Relaxed structures from a DFT study of La on Hf's site near the interface of amorphous HfO2 on amorphous SiO2

They can include metastable forms and reference structures, such as a clean host or a free molecule. Learned potentials proposed many of the starting structures, and made any amorphous part.

A periodic cell (Hf39LaO150Si35, net moment 1 μB), relaxed in HSE06:
225
Lattice="11 0 0 0 11 0 0 0 24.3671" pbc="T T T"
O 3.239 2.456 0.005
O 6.914 3.59 0.041
O 5.352 9.932 0.046
Si 7.939 2.328 0.174
Hf 7.998 7.244 0.168
O 0.706 8.867 0.463
O 1.061 3.321 0.612
O 7.019 1.188 0.934
Hf 4.292 7.683 0.869
O 1.732 0.476 1.05
O 9.242 2.77 1.066
Hf 10.494 4.621 1.126
O 6.254 7.913 1.262
O 8.949 8.562 1.437
Hf 10.985 10.548 1.354
O 8.658 5.706 1.474
Hf 7.285 9.966 1.487
O 4.059 0.914 1.849
O 9.068 0.064 1.968
Hf 2.368 2.167 2.013
O 3.195 9.027 2.082
O 0.607 5.849 2.267
O 3.479 6.599 2.447
O 4.233 3.384 2.596
Hf 5.681 1.918 2.707
O 0.171 1.344 2.906
O 0.269 9.172 2.933
O 5.834 10.732 2.91
O 7.392 3 2.987
Hf 9.226 1.824 3.062
O 9.841 4.069 3.221
Hf 1.78 7.711 3.207
Hf 7.928 4.943 3.268
Hf 9.423 8.342 3.397
O 7.577 9.139 3.353
Hf 3.747 10.431 3.375
O 1.581 3.436 3.526
Hf 4.069 5.103 3.693
O 6.037 5.527 3.705
O 2.545 0.948 3.831
Hf 0.4 5.046 4.221
O 8.168 0.585 4.349
O 8.433 6.681 4.327
O 10.981 7.147 4.376
O 5.39 1.65 4.647
O 2.24 5.934 4.611
O 2.702 8.719 4.623
Hf 6.654 10.116 4.838
Hf 1.104 1.831 4.904
O 10.02 2.25 5.149
O 4.654 10.155 5.15
O 9.341 9.102 5.337
O 3.903 3.896 5.367
O 7.708 4.439 5.45
O 6.174 8.195 5.491
O 4.514 6.314 5.6
O 0.299 0.084 5.66
Hf 6.596 6.255 5.709
O 1.307 3.831 5.771
O 10.269 5.265 5.956
Hf 9.208 0.308 6.062
Hf 4.148 8.402 6.149
Hf 9.885 7.288 6.162
Hf 4.471 2.182 6.328
Hf 9.156 3.591 6.543
O 2.441 1.624 6.564
Hf 2.859 5.222 6.601
O 7.311 10.659 6.685
O 8.127 6.78 7.055
O 0.488 8.024 7.141
O 8.42 1.826 7.154
Hf 0.831 10.055 7.242
O 2.777 9.688 7.418
O 4.907 0.549 7.538
O 3.261 7.019 7.528
O 5.936 2.869 7.589
O 0.114 3.128 7.845
O 9.823 10.319 7.771
O 3.447 3.688 7.938
O 5.114 8.774 7.924
O 1.3 5.541 7.975
O 5.882 5.767 8.057
Hf 6.796 0.973 8.219
O 8.891 4.274 8.427
Hf 1.879 2.232 8.462
O 0.878 0.493 8.67
Hf 1.714 7.436 8.798
Hf 7.835 6.024 8.935
Hf 4.063 10.324 8.967
Hf 5.153 3.992 9.228
Hf 10.875 4.647 9.197
O 9.826 6.48 9.297
Hf 4.94 7.361 9.328
O 3.348 1.264 9.493
O 8.458 1.115 9.648
O 0.453 8.945 9.592
O 6.143 10.454 9.604
O 3.226 8.47 9.707
Hf 10.116 10.801 9.738
O 6.974 7.586 9.806
O 3.867 5.761 9.933
O 5.992 2.198 10.05
O 1.405 3.525 10.228
O 6.934 4.598 10.156
O 1.116 6.259 10.463
Hf 7.997 2.878 10.602
O 9.094 9.266 10.667
O 9.87 3.676 10.838
Hf 10.43 7.671 10.904
O 4.011 3.621 10.994
Hf 7.084 9.348 11.001
O 10.851 0.899 11.15
O 5.17 8.33 11.294
O 3.924 10.575 11.253
Hf 4.21 1.657 11.381
Hf 2.635 5.06 11.427
Hf 0.305 2.62 11.869
O 8.993 6.659 11.931
Si 4.208 9.295 12.195
O 7.361 10.873 12.196
O 2.387 1.888 12.334
O 7.866 2.412 12.462
O 0.399 7.863 12.577
O 5.439 1.557 12.893
O 1.039 4.355 12.957
O 3.524 5.901 12.974
O 7.287 8.225 13.021
O 2.945 8.704 13.004
Si 6.995 1.173 13.067
Si 8.424 7.076 13.358
O 5.223 9.739 13.412
Si 1.852 1.437 13.833
O 0.336 1.942 13.762
O 1.949 10.863 13.977
Si 0.093 7.601 14.127
O 7.744 5.89 14.209
Si 6.172 8.681 14.169
O 9.653 4.167 14.266
O 9.496 7.821 14.319
Si 0.253 4.557 14.416
Si 4.34 6.045 14.351
O 5.368 7.316 14.414
Si 2.315 9.365 14.357
O 7.37 0.928 14.62
O 5.092 4.624 14.595
O 0.446 6.136 14.657
O 2.802 2.16 14.897
O 1.002 8.646 14.938
Si 8.434 4.777 15.17
O 7.021 9.405 15.341
O 3.397 9.354 15.551
O 3.453 6.286 15.701
O 7.233 3.849 15.78
O 0.706 3.877 15.81
Si 7.623 10.877 15.795
Si 5.611 3.935 15.972
O 4.938 2.486 16.283
O 9.178 10.97 16.261
Si 3.389 2.028 16.392
O 9.211 5.438 16.422
O 3.085 0.548 16.931
O 0.28 1.463 16.903
Si 3.344 9.974 17.037
O 6.834 0.291 17.141
Si 0.879 2.975 17.134
O 5.047 4.851 17.204
Si 4.161 6.219 17.163
O 2.484 2.95 17.375
O 5.249 7.386 17.412
Si 9.945 0.729 17.478
O 4.755 9.857 17.718
Si 8.942 5.806 17.963
O 7.561 6.567 18.035
O 2.342 9.111 17.961
O 9.1 1.92 18.216
Si 6.141 10.366 18.248
O 3.042 6.498 18.296
O 0.148 3.518 18.485
O 10.116 6.742 18.529
Si 6.406 7.514 18.531
O 6.986 9.024 18.566
O 10.232 10.652 18.652
O 8.739 4.463 18.822
Si 2.589 7.897 19.017
Si 9.663 3.183 19.074
O 5.885 0.184 19.6
O 1.228 7.616 19.769
Si 10.673 7.315 19.928
O 5.901 7.05 19.998
O 3.684 8.383 20.125
Si 9.824 10.301 20.18
O 9.968 8.71 20.365
O 8.298 10.689 20.552
O 9.581 2.896 20.678
Si 6.91 0.457 20.798
O 7.109 2.041 20.851
Si 4.738 7.53 21.019
O 10.448 6.192 21.072
O 10.762 0.194 21.156
Si 8.27 2.844 21.633
O 3.915 6.296 21.634
O 7.671 4.289 21.992
O 5.459 8.445 22.163
O 6.192 10.949 22.172
Si 0.416 0.38 22.616
O 1.319 1.786 22.71
O 5.06 4.217 22.666
O 2.416 4.319 22.734
Si 10.624 6.522 22.657
O 1.003 7.407 22.695
O 1.554 10.159 22.675
Si 3.792 5.226 22.851
O 8.499 2.038 23.033
Si 6.561 4.574 23.15
Si 6.19 9.581 23.051
O 9.368 7.352 23.156
Si 1.545 8.684 23.499
Si 1.939 3.039 23.604
O 10.687 5.231 23.638
O 6.687 6.092 23.581
O 7.592 9.238 23.744
O 3.129 8.61 23.799
La 3.495 0.182 23.926
O 10.457 0.195 23.859
O 3.889 6.003 24.246

A periodic cell (Hf79LaO300Si70, charge -1), relaxed in HSE06:
450
Lattice="11 11 0 -11 11 0 0 0 24.3671" pbc="T T T"
O -4.001 14.67 0.035
Hf -3.006 7.308 0.149
O 5.357 9.958 0.076
O 6.932 14.631 0.051
Hf -7.673 10.782 0.202
Si -3.028 13.373 0.169
Si 7.938 13.354 0.19
Hf -2.946 18.306 0.177
O 0.703 8.877 0.448
O 1.047 14.352 0.544
O 1.198 3.254 0.559
O 0.799 19.781 0.569
Hf -6.69 7.626 0.894
Hf 4.312 7.683 0.866
O 6.981 12.226 0.919
O -3.963 12.254 0.939
O 1.722 11.487 1.033
O -1.743 2.79 1.062
Hf -0.418 4.609 1.135
O -1.731 13.813 1.071
O 6.29 7.922 1.242
O -4.785 8.021 1.216
Hf -0.464 15.659 1.169
Hf -0.024 10.564 1.339
O -9.332 11.284 1.269
O -2.302 5.753 1.442
O -2.056 8.613 1.411
O -1.979 19.682 1.438
Hf -0.164 21.446 1.413
Hf 7.25 10.018 1.495
Hf -3.7 10.054 1.485
O -2.302 16.806 1.53
O 4.05 11.939 1.847
O -7.545 9.3 1.855
O -1.934 11.105 1.942
O -6.997 11.905 1.851
O 8.99 11.13 1.979
Hf 2.34 13.191 1.993
O 3.212 9.045 2.073
Hf -8.745 13.118 2.055
O 0.643 5.866 2.248
O 0.642 16.893 2.296
O 3.491 6.616 2.425
O -6.819 14.374 2.526
O 3.45 17.716 2.473
O 4.229 14.423 2.587
Hf -5.333 12.948 2.69
Hf 5.662 12.949 2.715
O 0.143 1.362 2.877
O 0.258 9.18 2.909
O -5.164 10.79 2.913
O 5.819 10.758 2.917
O 0.16 12.35 2.882
O -3.627 14.023 2.982
O 7.385 14.027 2.963
O 0.208 20.137 3.003
Hf -1.774 1.872 3.086
Hf -1.754 12.861 3.064
O -1.165 4.111 3.211
Hf -3.062 4.972 3.206
Hf 1.77 7.705 3.181
O -1.17 15.114 3.231
Hf 1.627 18.633 3.223
O 7.536 9.138 3.345
O -3.42 9.176 3.325
Hf -3.087 15.956 3.282
O 1.508 3.446 3.388
Hf -1.581 8.356 3.379
Hf 3.718 10.46 3.381
O 1.518 14.465 3.381
Hf -1.659 19.299 3.439
Hf -7.276 10.468 3.482
O -4.973 5.556 3.625
Hf 4.046 5.094 3.667
Hf 4.058 16.133 3.7
O -4.988 16.518 3.689
O 2.552 12.017 3.837
O -8.456 12.022 3.9
Hf 0.422 5.032 4.27
O -2.613 6.707 4.298
O -2.816 11.611 4.337
Hf 0.415 15.983 4.318
O -0.047 7.147 4.362
O -8.236 8.768 4.448
O 8.163 11.598 4.358
O -2.626 17.686 4.37
O -0.06 18.107 4.413
O 2.238 5.968 4.557
O 2.668 8.742 4.606
O -5.634 12.677 4.626
O 2.218 16.983 4.595
O 5.398 12.661 4.656
Hf -4.332 10.139 4.83
Hf 6.631 10.128 4.852
Hf 1.144 12.964 4.926
Hf 1.122 1.992 4.974
O -1 2.304 5.147
O 4.634 10.157 5.144
O -0.982 13.315 5.147
O -6.327 10.186 5.203
O -1.661 9.131 5.306
O -7.098 14.89 5.334
O 3.922 14.902 5.336
O -1.676 20.101 5.335
O -3.321 4.45 5.421
O -4.839 8.215 5.44
O 6.148 8.196 5.486
O -3.316 15.44 5.46
Hf -4.398 6.278 5.638
O 4.489 6.304 5.589
O 4.528 17.308 5.565
O -10.705 11.177 5.683
O 0.307 11.172 5.653
Hf -4.447 17.253 5.723
O 1.28 3.89 5.79
O 1.302 14.863 5.801
O -0.795 5.31 5.964
Hf -1.778 11.346 6.048
O -0.785 16.294 6.023
Hf -6.865 8.381 6.12
Hf 4.106 8.382 6.134
Hf 9.203 11.346 6.064
Hf -1.141 7.311 6.157
Hf -1.154 18.293 6.219
Hf -6.538 13.205 6.33
Hf 4.469 13.201 6.335
Hf -1.877 3.629 6.537
Hf 2.76 5.161 6.566
O 2.446 12.64 6.582
O -8.563 12.655 6.6
Hf -1.867 14.611 6.573
Hf 2.767 16.149 6.58
O -3.681 10.668 6.674
O 7.305 10.666 6.691
O -2.916 6.801 7.042
O 0.46 8.043 7.135
O -2.601 12.837 7.141
O 8.393 12.85 7.143
O -2.924 17.796 7.082
O 0.472 19.047 7.139
Hf 0.839 10.079 7.186
Hf 0.832 21.088 7.22
O -8.217 9.712 7.341
O 2.777 9.704 7.381
O 3.16 18.021 7.427
O 3.176 7.011 7.476
O -6.096 11.56 7.526
O 4.897 11.56 7.533
O -5.074 13.882 7.589
O 5.928 13.884 7.6
O -1.166 10.341 7.747
O 9.821 10.337 7.763
O 3.431 3.698 7.937
O -5.911 8.741 7.888
O 5.079 8.761 7.909
O 3.437 14.683 7.94
O 0.035 3.053 8.002
O 1.253 5.526 8.02
O 0.028 14.055 8.012
O 1.275 16.508 8.027
O -5.163 5.774 8.109
O -5.144 16.773 8.073
Hf -4.21 11.977 8.213
Hf 6.784 11.984 8.22
O -2.152 4.29 8.427
Hf 1.849 2.251 8.486
Hf 1.847 13.24 8.467
O -2.169 15.256 8.48
O -10.086 11.46 8.688
O 0.916 11.455 8.661
Hf 1.678 7.427 8.789
Hf 1.691 18.418 8.78
Hf -3.193 6.032 8.927
Hf -6.961 10.339 8.929
Hf 4.031 10.334 8.949
Hf -3.193 17.033 8.961
Hf -0.162 4.64 9.225
Hf -5.871 15.004 9.229
Hf 5.135 15.01 9.233
Hf -0.153 15.634 9.24
O -1.209 6.49 9.313
Hf -6.075 7.369 9.332
Hf 4.909 7.37 9.328
O -1.19 17.495 9.264
O -7.652 12.277 9.495
O 3.333 12.276 9.503
O 0.429 8.944 9.603
O -4.884 10.441 9.575
O 6.109 10.458 9.594
O -2.553 12.113 9.634
O 8.439 12.113 9.646
O 0.436 19.939 9.598
O -7.796 8.484 9.654
O 3.195 8.479 9.681
Hf -0.868 10.796 9.717
Hf 10.117 10.801 9.729
O -4.047 7.594 9.812
O 6.94 7.601 9.809
O 3.834 5.775 9.938
O 3.811 16.79 9.927
O -5.017 13.202 10.043
O 5.974 13.204 10.056
O -4.081 4.605 10.171
O -4.106 15.614 10.181
O 1.401 3.553 10.272
O 1.408 14.546 10.286
O 1.097 6.284 10.498
O 1.088 17.27 10.483
Hf -3.003 13.897 10.564
Hf 7.975 13.881 10.603
O -1.922 9.278 10.655
O 9.077 9.275 10.656
O -1.161 3.687 10.872
Hf -0.578 7.68 10.915
O -1.142 14.699 10.892
Hf -0.581 18.67 10.889
Hf -3.929 9.357 10.979
Hf 7.065 9.361 10.982
O -6.997 14.631 11
O 4.007 14.643 11.009
O -0.159 0.915 11.137
O -0.147 11.925 11.12
O -7.086 10.585 11.245
O -5.859 8.336 11.291
O 5.138 8.343 11.291
O 3.891 10.582 11.268
Hf 2.614 5.068 11.435
Hf -6.789 12.666 11.379
Hf 4.192 12.669 11.379
Hf 2.612 16.077 11.429
Hf 0.286 2.632 11.872
Hf 0.297 13.627 11.896
O -2.042 17.639 11.872
O -2.003 6.664 11.957
Si -6.813 9.309 12.19
Si 4.187 9.304 12.206
O -3.664 10.876 12.175
O 7.336 10.873 12.193
O -8.62 12.894 12.334
O 2.384 12.894 12.365
O -3.126 13.418 12.426
O 7.842 13.414 12.465
O 0.374 7.922 12.599
O 0.364 18.823 12.583
O -5.554 12.57 12.899
O 5.417 12.555 12.899
O 1.024 4.36 12.967
O 3.492 5.885 13.015
O -3.733 8.228 13.005
O 7.272 8.213 12.979
O -8.091 8.718 12.979
O 2.947 8.692 13.041
Si -3.993 12.187 13.043
O 1.005 15.362 13.006
O 3.5 16.922 12.988
Si 6.973 12.173 13.064
Si -2.614 18.036 13.301
Si -2.586 7.097 13.368
O -5.802 9.746 13.414
O 5.212 9.738 13.421
O 0.317 1.947 13.762
Si -9.165 12.446 13.826
O 0.334 12.931 13.789
Si 1.847 12.416 13.852
O 1.925 10.839 13.982
O -9.078 10.872 13.97
Si 0.073 7.624 14.141
Si 6.171 8.665 14.139
O -3.307 16.829 14.113
Si 0.051 18.584 14.133
O -3.266 5.917 14.228
Si -4.837 8.696 14.158
O -1.362 4.18 14.265
O -1.524 7.848 14.34
Si -8.731 9.368 14.333
O -1.554 18.762 14.291
Si 0.238 4.569 14.415
Si 4.34 6.033 14.37
O -5.646 7.339 14.437
O 5.378 7.296 14.378
Si 2.309 9.354 14.389
O -1.357 15.175 14.39
Si 4.321 17.071 14.36
Si 0.246 15.566 14.47
O -3.552 11.932 14.579
O 7.364 11.92 14.613
O -5.94 15.597 14.626
O 5.088 15.656 14.596
O 0.422 6.149 14.653
O 0.429 17.146 14.722
O 2.816 13.082 14.938
O -8.227 13.171 14.898
O 0.944 19.667 14.915
O 1.002 8.632 14.979
Si -2.569 4.797 15.172
Si -2.635 15.805 15.181
O -3.952 9.417 15.307
O 7.027 9.377 15.311
O -7.643 9.334 15.518
O 3.38 9.365 15.599
Si -3.293 10.872 15.745
O 3.431 17.295 15.714
O -3.766 3.873 15.783
O 0.686 3.89 15.813
O 3.538 6.326 15.766
Si 7.573 10.858 15.785
O -3.795 14.821 15.779
O 0.739 14.882 15.851
Si -5.416 14.882 15.988
Si 5.616 14.968 15.966
O -1.729 10.926 16.207
O 9.105 10.945 16.319
O -6.094 13.433 16.29
O 4.989 13.503 16.256
O -1.794 5.437 16.436
Si -7.656 13.01 16.396
Si 3.464 13.003 16.407
O -2.027 16.638 16.425
O 0.215 1.472 16.888
O -7.996 11.529 16.909
O 0.385 12.417 16.855
Si -7.651 9.97 16.995
O 3.281 11.538 17.032
Si 0.836 2.973 17.128
Si 3.37 9.945 17.1
O 6.688 11.248 17.08
O -4.051 11.303 17.097
Si 0.959 13.934 17.133
Si 4.322 6.23 17.189
O -5.961 15.77 17.246
O 5.034 15.867 17.204
Si 4.118 17.215 17.183
O 5.594 7.223 17.341
O 2.439 2.929 17.383
Si -0.931 11.646 17.43
O 2.56 13.93 17.378
O -5.836 7.411 17.479
Si 9.902 11.728 17.497
O -6.191 9.936 17.576
O 4.752 9.633 17.816
Si -2.126 5.795 17.967
O -3.526 6.529 17.987
O -8.604 9.094 17.951
O 2.306 9.161 18.03
Si -1.999 16.758 18.024
Si 6.124 10.306 18.242
Si -4.811 10.391 18.167
O -1.767 12.789 18.243
O 9.04 12.914 18.219
O 3.275 6.639 18.341
O 2.991 17.466 18.319
O 0.094 3.517 18.475
Si -4.622 7.523 18.536
O -4.02 9.022 18.514
O 0.254 14.424 18.512
O -0.667 17.529 18.503
O -0.991 6.756 18.555
Si 6.524 7.516 18.63
O 7.076 9.04 18.554
O -0.586 10.547 18.572
O -3.214 17.582 18.602
O 10.239 10.683 18.684
O -2.186 15.307 18.678
O -2.317 4.454 18.834
Si 2.605 18.897 19.025
Si -1.385 3.175 19.073
Si 2.6 7.934 19.064
Si -1.237 14.086 19.066
O -5.054 11.242 19.497
O 5.9 11.156 19.581
O 1.228 7.442 19.667
O 1.243 18.7 19.808
Si -0.331 7.275 19.925
Si -0.286 18.256 19.894
O -5.051 7.097 20.041
O 5.78 7.181 20.018
O -7.28 8.392 20.103
Si -1.07 10.287 20.1
Si 9.811 10.209 20.174
O -1.14 19.601 20.202
O 3.544 8.448 20.293
O -2.604 10.719 20.332
O -0.935 8.708 20.383
O 8.316 10.684 20.586
O -1.446 2.867 20.672
Si -3.974 11.497 20.651
O -3.757 13.079 20.741
O -1.311 13.907 20.684
Si 6.91 11.434 20.794
O 7.089 13.021 20.867
Si -6.236 7.579 21.04
O -0.566 6.171 21.085
Si 4.648 7.565 21.095
O -0.184 11.2 21.108
O -0.498 17.198 21.104
O 10.826 10.903 21.226
Si -2.747 2.832 21.643
Si -2.648 13.859 21.61
O 3.941 17.336 21.647
O 3.884 6.267 21.662
O -3.329 4.29 21.993
O -4.611 10.979 22.024
O -3.229 15.314 21.959
O -5.57 8.524 22.187
O 6.164 10.922 22.151
O 5.417 8.424 22.254
O 0.989 1.89 22.574
Si 0.439 11.379 22.585
O -5.822 15.246 22.638
Si -0.375 6.534 22.661
O 0.994 7.432 22.664
O 1.578 10.161 22.665
Si -10.594 11.361 22.656
O 1.339 12.785 22.675
O 5.073 15.235 22.66
O 2.425 15.319 22.675
Si -0.352 17.611 22.671
O 1.023 18.528 22.653
O 2.581 4.138 22.794
Si 3.794 16.229 22.828
Si 3.861 5.17 22.869
O -9.294 10.31 22.94
Si -4.845 9.734 22.992
O 8.487 13.037 23.047
O -2.477 13.064 23.025
O -1.643 7.368 23.139
Si 6.178 9.587 23.077
Si -4.331 15.624 23.117
O -1.589 18.483 23.139
Si -4.429 4.6 23.155
Si 1.964 2.816 23.502
Si 1.551 8.69 23.491
O -4.188 17.145 23.529
O -4.327 6.121 23.594
Si 1.945 14.048 23.563
Si 1.576 19.718 23.553
O -0.269 5.262 23.661
O -0.286 16.369 23.708
O 3.129 8.586 23.803
O -7.824 8.663 23.834
O -3.499 9.311 23.778
O 7.595 9.284 23.756
O -0.531 11.195 23.819
O 10.455 11.095 23.898
La 3.495 11.194 23.943
O -7.899 12.812 24.077
O -5.735 10.277 24.241
O 3.84 16.984 24.239
O 3.968 5.973 24.252
O 3.238 13.475 24.348
